Simulation summary

With r²SCAN on r²SCAN+rVV10 geometries, we obtain for the 180° DW on (010) in o-Zr0.875Ti0.125O2 (Pca21) (tetragonal order parameter not reversed, polar layers in phase, one randomly generated arrangement with 216 sites) (remark: not checked against measurements; the walls aren't all flat) a domain wall energy of 171 mJ/m².
Calculations on the 180° domain wall on (110) in polar orthorhombic (Pca21) ZrO2 (with the tetragonal pattern reversed and the polar layers in register) with HSE06 on r²SCAN+rVV10 geometries (remark: not checked against measurements) yield a domain wall energy of 199.7 mJ/m² and a barrier to translate the whole wall by one step with each O remaining in its original cation tetrahedron of 483.7 mJ/m².
With r²SCAN+rVV10, we obtain for the 180° DW on (010) in o-Hf0.5Zr0.5O2 (Pca21) (with the tetragonal pattern reversed and the polar layers in register, which is locally Pbca, cations ordered in planes that alternate along c, at -1% biaxial strain across the polar axis) (remark: not checked against measurements) a domain wall energy of -50.2 mJ/m², a barrier to translate the whole wall by one step with each O remaining in its original cation tetrahedron of 501.9 mJ/m², a critical field for rigid domain-wall motion at 0 K with oxygen remaining in its cation tetrahedron of 29 MV/cm, a polarization discontinuity across the wall, O retained in its cation tetrahedron of 114.2 μC/cm2 and an expansion perpendicular to the domain wall of -3 pm.
Calculations on the 180° DW on (110) in o-HfO2 (Pca21) (with the tetragonal pattern reversed and the polar layers in register) with r²SCAN+rVV10 (remark: not checked against measurements) yield a domain wall energy of 171.3 mJ/m², a change in P across the wall, with O moving through the cation plane of 136.1 μC/cm2 and an expansion perpendicular to the domain wall of -7 pm.
With PBEsol on r²SCAN+rVV10 geometries, we obtain for the 180° domain wall on the (21-30) plane in wurtzite Zn0.750Mg0.250O (IDB* with kinks 2.5 u.c. apart, migration step = shift of the existing kinks, one random sample, N = 216 sites) (remark: not checked against measurements) a domain wall energy of 175 mJ/m².
With PBEsol, we obtain for the 180° domain wall on (21-30) in wurtzite ZnS (an IDB* with a kink every 2½ cells, whose step moves those kinks) (remark: not checked against measurements) a domain wall energy of 178.4 mJ/m², a domain-wall migration barrier per unit area of 91.0 mJ/m² and a change in polarization across the domain wall of 129.0 μC/cm2.
Calculations on the 180° domain wall on the (11-20) plane in wurtzite ZnO (armchair 180° wall, a-lattice strained biaxially by -1%, ⊥ P_s) with HSE06 on r²SCAN+rVV10 geometries (remark: not checked against measurements) yield a domain wall energy of 176.5 mJ/m² and a domain-wall migration barrier per unit area of 148.6 mJ/m².
With r²SCAN on r²SCAN+rVV10 geometries, we obtain for the 180° domain wall on (21-30) in wurtzite Al0.250Ga0.750N (an IDB* with a kink every 2½ cells, whose step moves those kinks, one random arrangement of 216 sites) (remark: not checked against measurements) a domain wall energy of 358 mJ/m².
Calculations on the (100) 180° domain wall in tetragonal Pb0.667Sr0.333TiO3 (one randomly disordered 180-site structure) with PBEsol on r²SCAN+rVV10 geometries (remark: not checked against measurements) yield a domain wall energy of 65 mJ/m².
Calculations on the 180° domain wall on the (11-20) plane in wurtzite SiC (armchair 180° wall, a-lattice strained biaxially by +2%, ⊥ P_s) with r2SCAN (remark: not checked against measurements) yield a domain wall energy of 477.8 mJ/m², a domain-wall migration barrier per unit area of 540.9 mJ/m² and a change in polarization across the domain wall of 366.5 μC/cm2.
With LDA on r²SCAN+rVV10 geometries, we obtain for the 180° domain wall on the (31-40) plane in wurtzite CdS (at +3% biaxial strain transverse to the polar axis, IDB* domain wall, kink-to-kink distance 3½ cells, step carried by the kinks already present) (remark: not checked against measurements) a domain wall energy of 106 mJ/m² and a domain-wall migration barrier per unit area of 38.0 mJ/m².
Calculations on the 180° domain wall on the (11-20) plane in wurtzite BeO (armchair 180° wall, a-lattice strained biaxially by -4%, ⊥ P_s) with r²SCAN+rVV10 (remark: not checked against measurements) yield a domain wall energy of 314.6 mJ/m², a domain-wall migration barrier per unit area of 388.4 mJ/m², a zero-barrier field for rigid domain-wall motion at 0 K of 40 MV/cm and a change in polarization across the domain wall of 275.4 μC/cm2.